r2SCAN+rVV10 predicts that the reaction H(g) + CH3* → CH4(g) (abstraction by a radical) at a surface Si atom at a step's edge on otherwise H-covered 4H-SiC(000-1) with bilayer steps (a neighbouring Si bears H, 2.62 nm² cell) has a TS distance between the H and C atoms that become bonded of 1.51 Å, a d(Si–C) at the TS (bond cleaved) of 2.18 Å and a lower limit of the transition-state imaginary frequency of 1192 1/cm. r2SCAN+rVV10 gives the reaction O-H* + AlMe3 → O-AlMe2* + CH4 (first ligand exchange) on hydroxyl-covered (0001) face of hexagonal La₂O₃ with an areal density of 10.0 OH nm⁻² (1.20 nm² cell) a TS distance between the H and C atoms that become bonded of 1.74 Å, a TS distance between the Al and O atoms that become bonded of 1.89 Å, a d(O–H) at the TS (bond cleaved) of 1.03 Å, a d(Al–C) at the TS (bond cleaved) of 2.37 Å and a lower limit of the transition-state imaginary frequency of 217 1/cm.